A pair made of Ga replacing Al and Mg replacing Al in α-Al2O3 (space group R-3c, no. 167) (charge +2, spin 3/2, about C1 symmetry, nucleus: Mg with 6 O at 1.89 to 2.22 Å, part of the defect, 3.25 Å from the atom with the most spin) was studied in r2SCAN on HSE06 geometries, where its quadrupole coupling eQVzz/h of ²⁵Mg equals 15.0 MHz and its net spin on the atom (in its Voronoi cell) equals -0.002 electrons.
An O atom (bonded to 3 In at 2.05 to 2.11 Å) in amorphous In-Zn oxide (In:Zn = 2:1) (defect-free, quenched sample 4) was studied in r2SCAN with semicore states (remark: such values missed their lab check; a learned potential made the glass), where its quadrupole coupling C_Q of ¹⁷O equals 3.63 MHz.
Within DFT-r2SCAN, Hf diffusion by exchange with a vacancy in RhSi (space group Pnma, no. 62) (on Rh's site, paired with a vacancy of Rh, axes b < a < c) (remark: not checked against measurements; an upper bound; activation energies built on it missed their lab check) is found to have a migration barrier (along [010]) of 2.94 eV, a upper bound on the migration barrier (within the (001) plane) of 3.13 eV, a upper bound on the migration barrier (in all three dimensions) of 3.67 eV and a top of the highest hop in which the guest moves (above the lowest guest-vacancy pair) of 1.88 eV.
Within r2SCAN+rVV10, the hydroxylated (111) face of MgO with fluorine in place of 13.1 of the original 13.1 bridge-bonded OH groups per square nanometer (0.92 nm² cell) (remark: from a provisional projection) is found to have a mean ICOHP of the intact back bonds to O before the modification (surface Mg bonded to 3 F of the added atoms) of -1.35 eV and a mean ICOHP of the intact back bonds to O after the modification (surface Mg bonded to 3 F of the added atoms) of -1.30 eV.
Be replacing C in TaC (space group Fm-3m, no. 225) was studied in optB86b-vdW on r2SCAN geometries (remark: not checked against measurements), where its solution energy (against bulk Be and diamond) equals 1.85 eV.
Within ωB97X-D3(BJ), the oxidative addition reaction Ir(CH2CHCH2)(CO)2 + CH4 → IrH(CH2CHCH2)(CH3)(CO)2 in the gas phase is found to have a Hirshfeld charge on the Ir in the first reactant of 0.00 e, a C-H distance (reacting bond in the second reactant) of 1.10 Å, a C-H Mayer bond order (reacting bond in the second reactant) of 1.00 and a Hirshfeld charge on the C in the second reactant of -0.17 e.
Within r2SCAN+rVV10, an N atom (bonded to H and 2 Si; donating an H bond to O) of intact adsorbed SiMe3(NHSiMe3) on clean m-HfO2(001) (coverage 0.95 per nm²) (remark: the surface is metastable, as it has a lower form; at best metastable, as a reacted form is lower; a bond of the surface opens) is found to have a bond length N-H of 1.03 Å, a shortest bond length N-Si of 1.72 Å, a longest bond length N-Si of 1.75 Å, a hydrogen-bond length from H to its acceptor (donated to O) of 1.87 Å and a height above the adsorbate-free surface's top heavy atom of 2.2 Å.
the reaction Zr(N(CH3)2)3(Cp)* → Zr(cyclo[CCHCHCHCH])(N(CH3)2)3* + H* on Al-terminated D023-ZrAl3(110) was studied in optB88-vdW//rev-vdW-DF2 (remark: this method puts whole depositions too far uphill), where its reaction energy (each species adsorbed separately) equals -0.49 eV.